First-principles data

Within DFT-HSE06, the point defect Sn_Mg in Mg1 N2 Sn1 (space group I-42d, tetragonal) (remark: further charges may be stable) is found to have a transition level ε(+1/+2) measured from the VBM of 2.07 eV, a transition level ε(+1/+2) measured down from the CBM of 0.11 eV, a transition level ε(0/+1) measured from the VBM of 2.15 eV and a transition level ε(0/+1) measured down from the CBM of 0.03 eV. The point defect N_Se in Ba3 P2 Se8 (space group P2_1/c, monoclinic) (site 4e at 0.12 0.55 0.15) was studied in r²SCAN+rVV10 with HSE06 band edges (remark: further charges may be stable), where its number of unpaired electrons (q = 0) equals 1 and its number of unpaired electrons (q = -1) equals 0.00. The point defect K_Ba in Ba1 F7 P1 (space group P-1, triclinic) (in the growth that favours it most) was studied in r²SCAN with HSE06 band edges (remark: further charges may be stable), where its defect formation energy at mid-gap equals -1.07 eV. The point defect V_Ba in double perovskite Ba2ZnMoO6 was studied in r²SCAN with HSE06 band edges (remark: further charges may be stable), where its transition level ε(+2/+3) measured from the VBM equals 0.89 eV, its transition level ε(+2/+3) measured down from the CBM equals 2.73 eV, its transition level ε(-2/+2) measured from the VBM equals 1.13 eV and its transition level ε(-2/+2) measured down from the CBM equals 2.50 eV. Within r²SCAN+rVV10, a random alloy of Hf0.5Zr0.5S3 (space group P21/m) is found to have an atomic volume of 20.7 Å³ per atom. Within r²SCAN with HSE06 band edges, the point defect Ga_Ti in baddeleyite-type TiO2 (space group P2_1/c, monoclinic) (in the growth that favours it most) is found to have a formation energy in the +1 charge state with the Fermi level at the valence band maximum of 2.05 eV, a formation energy in the 0 charge state with the Fermi level at the valence band maximum of 2.45 eV and a formation energy in the -1 charge state with the Fermi level at the valence band maximum of 2.89 eV. The point defect Si_As in As2 O7 Zn2 (space group C2/c, monoclinic) (site 8f at 0.24 0.02 0.54) was studied in r²SCAN with HSE06 band edges (remark: further charges may be stable), where its no-phonon line energy for electron trapping by the defect in charge state 0 equals 2.83 eV, its Franck-Condon shift dFC for capture of an electron by a center of charge 0 equals 1.28 eV, its average phonon energy ⟨ħω⟩ for electron trapping at a defect of charge 0 equals 61 meV, its Huang–Rhys factor (lower bound) for electron capture in the 0 charge state equals 20.9, its classical electron capture barrier ΔEb (initial charge 0) equals 0.47 eV and its emission maximum assuming radiative electron capture by a center of charge 0 equals 1.55 eV. The Ti_Si–P_Si center in β-Si3N4 was studied in DFT-HSE06 (remark: some electrons of P_Si–Ti_Si(-3) may be the host's own), where its transition level ε(-3/-2) measured from the VBM equals 5.49 eV and its transition level ε(-3/-2) measured down from the CBM equals 0.29 eV. A self-localized hole in ordered Ge0.3125Si0.6875 (space group Cm, monoclinic) was studied in DFT-r2SCAN (remark: no self-trapped carrier was found), where its polaron binding energy equals 0.00 eV. Within DFT-r2SCAN, the (001) surface of La10S19 (space group P42/n) (ending in 2 S over S, from the bulk band edges) is found to have an E_vac − E_VBM of 5.59 eV. Within DFT-HSE06, Ta vacancy in ferroelectric LiTaO3 (space group R3c) is found to have a transition level ε(+2/+3) measured from the VBM of 1.03 eV and a transition level ε(+2/+3) measured down from the CBM of 4.37 eV. The (1 1 -1) facet of Ca1 O3 V1 (space group C2/m, monoclinic) (CaO-terminated, with O beneath and, on the other side, O-terminated, with V and O beneath) was studied in DFT-r2SCAN, where its mean surface excess energy per unit area equals 1.22 J/m² and its directionally averaged mean tensile surface stress f equals -2.7 N/m.